First-principles data

Compound  Symmetry  System  Functional  Largest displacement magnitude among host-lattice atoms [Å]
monoclinic ordered MoS1.25Te0.75  Pm, no. 6  neutral interstitial sulfur (S_i), 24 atoms per supercell  r2SCAN+D3(BJ)  1.725